Relaxed structures from a DFT study of Cd on Al's site at the P core of the 30° Shockley partial in AlP (F-43m)

They can include metastable forms and reference structures, such as a clean host or a free molecule. Learned potentials proposed many of the starting structures, and made any amorphous part.

The defect in the dipole's cell (Al287CdP288, charge +1), relaxed in r2SCAN:
576
Lattice="20.7067 -18.9869 0.9243 19.6401 18.9869 -0.847 0 0 15.4947" pbc="T T T"
P 12.065 9.083 -0.368
Al 14.317 9.861 -0.255
Al 27.74 9.873 -0.299
P 16.595 5.916 -0.205
P 23.318 5.914 -0.165
Al 18.833 6.698 -0.168
Al 25.54 6.709 -0.215
P 18.813 9.07 -0.184
P 25.518 9.071 -0.222
Al 21.05 9.856 -0.176
P 14.344 12.244 -0.235
Al 16.597 13.023 -0.159
Al 23.285 13.017 -0.169
P 21.156 2.752 -0.086
Al 23.376 3.548 -0.104
P 21.053 12.227 -0.144
P 16.658 15.4 -0.078
P 23.307 15.386 -0.094
Al 21.278 0.385 0.035
Al 18.913 16.203 -0.05
Al 14.672 0.381 0.051
Al 25.944 -2.771 0.229
P 12.566 -0.512 0.222
Al 12.575 -2.834 0.307
P 28.293 -6.706 0.371
P 30.557 -3.479 0.374
Al 10.362 -6.075 0.461
Al 30.538 -5.888 0.461
P 10.402 -3.761 0.484
P 8.101 -6.766 0.578
Al 5.885 -2.794 0.689
Al 32.832 -2.759 0.772
P 5.889 -0.414 0.856
Al 3.749 0.43 0.938
P 39.792 -0.406 1.013
P 33.033 -0.382 1.122
Al 37.58 0.399 1.062
P 4.08 2.784 1.158
Al 6.366 3.544 1.219
P 6.417 5.922 1.323
Al 33.343 3.642 1.404
P 33.358 5.991 1.45
Al 8.677 6.69 1.493
Al 10.94 9.887 1.548
P 11.017 2.698 1.576
P 31.107 2.936 1.598
P 13.208 5.908 1.636
Al 28.878 6.767 1.604
P 28.872 9.116 1.621
P 9.223 -0.613 1.688
Al 13.254 3.527 1.698
P 26.671 5.933 1.716
Al 15.454 6.695 1.717
P 15.445 9.074 1.694
Al 17.689 9.857 1.749
Al 24.399 9.857 1.723
P 17.793 2.757 1.818
P 24.505 2.757 1.837
Al 20.022 3.544 1.838
Al 26.71 3.569 1.776
P 19.964 5.913 1.777
Al 22.194 6.701 1.772
P 22.169 9.069 1.758
P 17.707 12.233 1.78
P 24.395 12.222 1.752
Al 19.949 13.023 1.801
P 29.051 -0.409 1.948
P 19.998 15.397 1.882
Al 22.237 16.203 1.866
P 15.748 -0.401 2.032
P 22.428 -0.409 1.977
Al 11.351 0.359 1.981
Al 17.955 0.392 1.99
Al 24.639 0.392 1.957
Al 31.109 0.65 1.974
P 18.091 -16.217 2.112
Al 20.331 -15.415 2.079
P 20.331 -3.561 2.103
Al 15.854 -2.768 2.137
Al 22.56 -2.776 2.111
P 20.393 -13.044 2.16
Al 22.638 -12.256 2.169
Al 15.952 -12.226 2.218
P 15.947 -9.867 2.246
P 22.657 -9.882 2.198
Al 18.18 -9.081 2.201
Al 24.903 -9.1 2.241
P 18.155 -6.715 2.186
P 24.895 -6.722 2.216
Al 20.388 -5.929 2.17
P 27.101 -3.556 2.201
Al 13.686 -5.959 2.281
Al 27.138 -5.935 2.285
P 13.652 -3.606 2.256
Al 9.226 -2.909 2.338
Al 29.343 -2.763 2.254
P 29.404 -9.904 2.38
Al 11.471 -9.106 2.381
P 11.46 -6.755 2.419
P 31.667 -6.702 2.426
Al 6.982 -5.983 2.525
Al 33.928 -5.952 2.618
P 6.994 -3.624 2.58
P 33.982 -3.569 2.696
Al 7.226 0.382 2.656
Al 36.257 -2.793 2.791
P 2.72 -0.408 2.881
Al 0.52 0.404 2.92
P 36.462 -0.419 2.983
Al 34.274 0.398 3.047
P 7.534 2.713 3.145
P 34.406 2.772 3.302
Al 32.246 6.759 3.41
Al 9.826 3.449 3.452
P 9.814 5.851 3.451
P 29.998 6.036 3.535
P 12.063 9.073 3.506
Al 29.996 3.703 3.551
Al 12.06 6.679 3.552
Al 14.314 9.857 3.62
Al 27.752 9.885 3.572
P 14.337 12.242 3.642
P 14.399 2.745 3.68
P 27.837 2.775 3.709
Al 16.645 3.534 3.736
P 16.59 5.909 3.669
P 23.325 5.918 3.708
Al 18.83 6.696 3.706
Al 25.547 6.719 3.657
P 18.814 9.07 3.688
P 25.526 9.083 3.65
Al 21.052 9.86 3.698
P 21.065 12.234 3.728
Al 16.589 13.019 3.719
Al 23.301 13.029 3.703
P 21.163 2.755 3.784
Al 23.38 3.551 3.767
P 16.643 15.397 3.805
P 23.353 15.405 3.775
Al 18.895 16.198 3.829
P 19.106 -0.406 3.918
P 25.741 -0.412 3.924
Al 14.534 0.381 3.92
Al 21.314 0.389 3.907
Al 27.93 0.404 3.876
P 21.426 -16.211 4.013
Al 23.679 -15.414 4.025
Al 19.209 -2.773 4.036
P 12.276 -0.418 4.049
Al 16.997 -15.411 4.065
P 17.046 -13.042 4.14
P 23.748 -13.042 4.111
Al 19.283 -12.248 4.105
P 19.293 -9.877 4.135
Al 21.532 -9.091 4.132
P 21.515 -6.72 4.114
Al 17.04 -5.933 4.128
Al 23.754 -5.939 4.14
P 16.99 -3.568 4.067
P 23.702 -3.567 4.068
Al 25.935 -2.777 4.107
Al 26.002 -12.262 4.173
P 26.032 -9.881 4.191
Al 14.837 -9.095 4.2
P 14.819 -6.74 4.198
P 28.293 -6.702 4.245
P 30.568 -3.48 4.245
Al 12.498 -2.78 4.157
P 12.606 -9.883 4.287
Al 28.282 -9.095 4.293
Al 10.313 -5.923 4.341
Al 30.54 -5.89 4.334
P 10.265 -3.528 4.366
P 8.098 -6.741 4.451
Al 5.957 -2.795 4.559
Al 32.854 -2.78 4.63
P 6.201 -0.418 4.667
Al 3.946 0.394 4.775
P 39.737 -0.412 4.907
P 33.144 -0.418 4.977
Al 37.536 0.402 4.959
Al 31.085 0.651 4.961
P 4.113 2.765 5.021
Al 6.383 3.537 5.078
P 6.425 5.916 5.183
Al 33.356 3.64 5.263
P 33.362 5.988 5.328
Al 8.685 6.678 5.354
Al 10.94 9.886 5.42
P 10.979 2.681 5.486
P 31.129 2.919 5.452
P 13.2 5.893 5.516
Al 28.877 6.774 5.49
P 28.872 9.123 5.498
Al 13.242 3.51 5.59
Al 26.706 3.574 5.636
P 19.966 5.914 5.648
P 26.67 5.937 5.589
Al 15.45 6.687 5.592
Al 22.196 6.702 5.643
P 15.443 9.067 5.566
P 22.17 9.069 5.631
Al 17.689 9.854 5.622
Al 24.4 9.857 5.596
P 24.394 12.221 5.63
P 17.801 2.757 5.69
P 24.503 2.759 5.711
Al 20.03 3.544 5.71
P 17.71 12.23 5.651
Al 19.952 13.023 5.671
P 20.006 15.398 5.746
Al 22.246 16.208 5.726
P 15.748 -0.409 5.827
P 29.153 -0.372 5.806
Al 17.959 0.391 5.821
Al 24.63 0.393 5.849
P 22.425 -0.41 5.865
P 18.079 -16.215 5.991
Al 20.321 -15.412 5.958
P 20.388 -13.041 6.036
Al 22.631 -12.247 6.045
Al 20.39 -5.932 6.048
P 20.334 -3.564 5.986
Al 15.857 -2.775 5.988
Al 22.562 -2.777 5.99
Al 11.237 0.368 6.047
Al 15.956 -12.231 6.094
P 15.952 -9.873 6.128
P 22.655 -9.874 6.073
Al 18.183 -9.084 6.079
Al 24.901 -9.093 6.117
P 18.159 -6.718 6.067
P 24.898 -6.715 6.09
Al 13.688 -5.951 6.128
P 13.644 -3.588 6.066
P 27.115 -3.541 6.072
Al 29.359 -2.737 6.118
P 29.407 -9.913 6.246
Al 11.473 -9.108 6.224
P 11.463 -6.755 6.226
Al 27.141 -5.923 6.158
P 31.665 -6.702 6.3
Al 6.981 -5.988 6.411
Al 9.203 -2.895 6.421
Al 33.924 -5.947 6.497
P 6.978 -3.63 6.492
P 33.97 -3.56 6.585
Al 36.244 -2.784 6.672
P 2.763 -0.4 6.681
Al 0.551 0.403 6.749
Al 7.115 0.414 6.728
P 36.404 -0.406 6.883
Al 34.207 0.44 6.966
P 7.502 2.753 7.038
P 9.206 -0.584 7.086
P 34.395 2.796 7.185
P 9.807 5.871 7.325
Al 32.24 6.771 7.283
Al 9.808 3.476 7.354
Al 29.994 3.646 7.409
P 30.007 5.997 7.403
Al 12.059 6.686 7.429
P 12.065 9.079 7.378
Al 27.743 9.877 7.448
P 16.599 5.92 7.543
Al 25.543 6.712 7.532
P 25.52 9.075 7.525
Al 14.317 9.858 7.492
P 14.344 12.241 7.512
P 14.43 2.754 7.554
P 27.823 2.788 7.577
Al 16.664 3.55 7.609
Al 23.379 3.55 7.642
P 23.32 5.917 7.582
Al 18.838 6.702 7.579
P 18.816 9.073 7.563
Al 21.052 9.859 7.571
P 21.057 12.23 7.603
Al 16.597 13.022 7.589
Al 23.29 13.02 7.578
Al 27.986 0.437 7.713
P 21.16 2.754 7.66
P 16.658 15.399 7.67
P 23.312 15.39 7.651
Al 18.913 16.203 7.698
P 12.54 -0.45 7.831
P 19.071 -0.403 7.785
P 25.787 -0.401 7.788
Al 14.701 0.397 7.772
Al 21.288 0.387 7.78
P 21.436 -16.212 7.877
Al 16.995 -15.408 7.946
Al 23.689 -15.416 7.885
P 16.971 -3.562 7.938
P 23.711 -3.561 7.943
Al 19.195 -2.77 7.907
P 17.047 -13.041 8.019
P 23.752 -13.043 7.974
Al 26.006 -12.269 8.039
Al 19.284 -12.247 7.983
P 19.297 -9.877 8.012
Al 21.535 -9.089 8.01
P 21.52 -6.718 7.991
Al 17.029 -5.929 8.001
Al 23.759 -5.934 8.015
Al 12.566 -2.82 8.023
Al 25.945 -2.77 7.978
P 26.033 -9.886 8.061
Al 14.826 -9.087 8.07
P 14.802 -6.727 8.063
P 28.291 -6.702 8.115
P 30.557 -3.478 8.12
P 12.587 -9.858 8.162
Al 28.281 -9.094 8.157
Al 10.366 -6.071 8.207
Al 30.537 -5.886 8.207
P 10.402 -3.749 8.22
P 8.106 -6.759 8.325
Al 5.89 -2.792 8.44
Al 32.832 -2.759 8.519
P 5.936 -0.41 8.583
Al 3.779 0.427 8.675
P 39.793 -0.407 8.764
Al 37.58 0.399 8.811
P 33.032 -0.382 8.87
P 4.085 2.784 8.902
Al 6.366 3.551 8.97
P 6.417 5.928 9.064
Al 33.343 3.643 9.152
P 33.359 5.991 9.199
Al 8.676 6.705 9.223
P 11.027 2.717 9.331
P 31.107 2.937 9.346
Al 10.941 9.892 9.293
P 9.265 -0.585 9.362
P 13.214 5.918 9.386
Al 28.879 6.77 9.351
P 15.448 9.079 9.441
P 28.873 9.12 9.368
Al 13.267 3.54 9.459
Al 26.71 3.571 9.524
P 19.968 5.917 9.524
P 26.672 5.935 9.463
Al 15.46 6.701 9.468
Al 22.197 6.705 9.519
P 22.173 9.073 9.505
Al 17.693 9.861 9.497
Al 24.403 9.863 9.47
P 17.71 12.236 9.527
P 24.401 12.229 9.499
Al 19.952 13.026 9.548
P 17.8 2.761 9.569
P 24.506 2.758 9.585
Al 20.029 3.547 9.586
P 20.003 15.4 9.628
Al 22.244 16.205 9.614
P 15.757 -0.401 9.749
P 22.427 -0.408 9.727
P 29.05 -0.409 9.696
Al 11.391 0.377 9.691
Al 17.962 0.394 9.719
Al 24.639 0.393 9.706
Al 31.108 0.651 9.723
Al 20.332 -15.415 9.828
P 18.091 -16.217 9.861
P 20.393 -13.044 9.909
Al 22.638 -12.256 9.919
P 22.658 -9.881 9.948
P 18.156 -6.714 9.936
Al 20.388 -5.928 9.919
P 20.331 -3.56 9.854
P 27.101 -3.555 9.949
Al 15.856 -2.769 9.875
Al 22.561 -2.775 9.86
Al 15.953 -12.226 9.967
P 15.948 -9.867 9.996
Al 18.181 -9.08 9.951
Al 24.903 -9.099 9.99
P 24.895 -6.722 9.965
Al 13.686 -5.952 10.011
Al 27.138 -5.935 10.032
P 13.65 -3.596 9.968
Al 29.343 -2.762 10.002
P 29.403 -9.893 10.114
Al 11.471 -9.096 10.129
Al 9.238 -2.884 10.075
P 11.458 -6.741 10.168
P 31.668 -6.698 10.171
Al 6.989 -5.973 10.274
P 7.007 -3.611 10.326
Al 33.929 -5.95 10.364
P 33.983 -3.568 10.442
Al 7.259 0.402 10.388
Al 36.257 -2.792 10.538
P 2.743 -0.406 10.62
P 36.461 -0.419 10.731
Al 0.535 0.403 10.663
Al 34.273 0.398 10.795
P 7.546 2.73 10.885
P 34.406 2.772 11.05
Al 9.831 3.513 11.199
P 9.808 5.903 11.174
Al 32.245 6.763 11.157
Al 29.996 3.704 11.298
P 29.998 6.038 11.282
Al 12.064 6.697 11.301
P 12.067 9.089 11.251
Al 27.754 9.891 11.319
P 14.409 2.755 11.431
P 16.597 5.917 11.418
Al 25.548 6.721 11.404
P 18.818 9.075 11.436
P 25.528 9.085 11.398
Al 14.318 9.866 11.368
Al 21.055 9.864 11.445
P 14.34 12.249 11.389
P 21.162 2.756 11.534
P 27.837 2.775 11.456
Al 16.647 3.542 11.486
Al 23.379 3.552 11.515
P 23.326 5.919 11.455
Al 18.835 6.701 11.453
P 21.068 12.238 11.475
Al 16.593 13.024 11.465
Al 23.304 13.032 11.451
P 23.359 15.408 11.522
Al 14.555 0.383 11.641
Al 27.929 0.404 11.625
P 16.646 15.4 11.551
Al 18.899 16.2 11.575
P 12.363 -0.438 11.66
P 19.092 -0.403 11.664
P 25.739 -0.412 11.673
Al 21.304 0.389 11.654
P 21.431 -16.211 11.759
Al 16.998 -15.41 11.813
Al 23.684 -15.416 11.773
P 16.981 -3.562 11.814
P 23.701 -3.566 11.818
Al 19.202 -2.77 11.782
P 17.046 -13.04 11.889
P 23.753 -13.043 11.857
Al 26.007 -12.262 11.921
Al 19.283 -12.247 11.854
P 19.294 -9.876 11.884
P 26.034 -9.881 11.938
Al 14.834 -9.085 11.945
Al 21.533 -9.09 11.881
P 14.811 -6.727 11.939
P 21.515 -6.718 11.864
Al 17.035 -5.927 11.874
Al 23.754 -5.939 11.889
Al 12.505 -2.762 11.876
Al 25.935 -2.777 11.856
P 12.605 -9.877 12.033
Al 28.284 -9.095 12.038
P 28.295 -6.702 11.991
P 30.568 -3.479 11.992
Al 10.31 -5.891 12.09
Al 30.542 -5.889 12.081
P 10.261 -3.489 12.12
P 8.102 -6.736 12.198
Al 5.966 -2.79 12.309
Al 32.855 -2.78 12.377
P 6.23 -0.414 12.406
Al 3.967 0.392 12.52
P 39.743 -0.41 12.648
P 33.144 -0.418 12.724
Al 37.541 0.402 12.703
Al 31.084 0.652 12.709
P 4.118 2.764 12.768
Al 6.39 3.534 12.828
P 6.431 5.915 12.929
Al 33.356 3.642 13.009
P 33.362 5.99 13.074
Al 8.689 6.687 13.103
P 10.963 2.833 13.178
P 31.129 2.92 13.199
Al 28.876 6.775 13.237
P 28.871 9.124 13.244
Al 10.942 9.891 13.168
Al 13.219 3.539 13.323
P 13.216 5.924 13.26
P 26.669 5.937 13.336
Al 15.458 6.705 13.34
P 15.45 9.082 13.313
Al 24.396 9.851 13.344
P 17.797 2.757 13.439
Al 26.705 3.573 13.384
P 19.964 5.912 13.397
Al 22.194 6.699 13.391
P 22.167 9.066 13.378
Al 17.695 9.861 13.369
P 17.713 12.236 13.398
P 24.386 12.213 13.378
Al 19.955 13.027 13.419
P 24.501 2.758 13.459
Al 20.025 3.543 13.459
P 20.008 15.401 13.493
Al 22.249 16.209 13.473
P 15.731 -0.403 13.584
P 22.417 -0.41 13.613
P 29.153 -0.373 13.554
Al 17.942 0.39 13.574
Al 24.625 0.392 13.597
P 18.082 -16.214 13.737
Al 20.324 -15.412 13.704
P 20.327 -3.561 13.733
Al 15.842 -2.766 13.736
Al 22.557 -2.777 13.737
P 20.391 -13.042 13.783
Al 15.954 -12.225 13.841
Al 22.634 -12.248 13.792
P 22.658 -9.875 13.82
Al 18.18 -9.079 13.826
P 18.153 -6.713 13.815
P 24.9 -6.716 13.838
Al 20.386 -5.929 13.796
P 13.63 -3.576 13.809
P 27.116 -3.544 13.82
Cd 11.199 0.376 13.767
P 15.948 -9.865 13.875
Al 24.905 -9.094 13.865
Al 13.681 -5.936 13.873
Al 27.144 -5.927 13.907
Al 29.359 -2.737 13.866
P 29.408 -9.905 13.994
Al 11.47 -9.099 13.969
P 11.459 -6.747 13.969
P 31.667 -6.698 14.048
Al 6.972 -5.999 14.158
Al 33.926 -5.944 14.244
P 6.966 -3.651 14.239
Al 9.182 -2.885 14.202
P 33.971 -3.558 14.332
Al 36.245 -2.783 14.419
P 2.765 -0.399 14.422
Al 0.553 0.403 14.492
Al 7.093 0.401 14.509
P 36.406 -0.405 14.628
Al 34.208 0.44 14.712
P 7.498 2.746 14.787
P 9.112 -0.634 14.942
P 34.396 2.797 14.931
Al 32.24 6.772 15.028
Al 9.805 3.489 15.071
P 9.8 5.887 15.085
Al 29.994 3.646 15.156
P 30.007 5.997 15.15
Al 12.056 6.689 15.172
P 14.41 2.745 15.29
P 27.823 2.788 15.324
Al 16.643 3.543 15.353
P 19.058 -0.402 15.54
P 25.786 -0.402 15.533
Al 27.985 0.436 15.46
P 21.437 -16.212 15.624
Al 23.692 -15.418 15.632
Al 16.995 -15.407 15.691
P 23.756 -13.045 15.721
Al 19.284 -12.246 15.728
P 21.519 -6.718 15.736
Al 17.023 -5.923 15.749
P 16.961 -3.557 15.687
P 23.709 -3.562 15.689
Al 19.186 -2.768 15.656
P 17.047 -13.039 15.764
Al 26.012 -12.273 15.787
P 19.297 -9.876 15.757
P 26.035 -9.889 15.81
Al 14.822 -9.079 15.817
Al 21.535 -9.089 15.755
P 14.793 -6.717 15.813
Al 23.758 -5.935 15.761
P 12.586 -9.857 15.905
Al 28.284 -9.1 15.911
